Compound & Case & Theory & Remark & Zero-point correction to the activation energy of diffusion [eV] \\
\hline
an extra C atom in amorphous Ru50Ta50 & mean over cells & r²SCAN & not checked against measurements; a learned potential made the glass & -0.02 \\
additional Cl atom in a-Ru$_{50}$Ta$_{50}$ & averaged over cells & r²SCAN & not checked against measurements; a site's energy may be too low, if the glass itself settled; an unconverged hop may be higher; a learned potential made the glass & 0.00 \\
additional Cl atom in a-Ta$_2$N & averaged over cells & r²SCAN & not checked against measurements; the glass itself settled at a site, which makes this unsure; a saddle's energy may be too low, if the glass itself settled; a most stable site has a host atom moved to another place, and a lower one may have been missed; an unconverged hop may be higher; a cell of the glass isn't fully settled; a learned potential made the glass & 0.00 \\
an extra F atom in amorphous Ta4N5 & mean over cells & r²SCAN & not checked against measurements; a most stable site has a host atom moved to another place, and a lower one may have been missed; an unconverged hop may be higher; a learned potential made the glass & 0.00 \\
additional Cl atom in a-MoN & averaged over cells & r²SCAN & not checked against measurements; a site's energy may be too low, if the glass itself settled; a most stable site has a host atom moved to another place, and a lower one may have been missed; the glass itself settled at a site, which makes this unsure; leaves out a cell with no converged saddle; a learned potential made the glass & 0.01 \\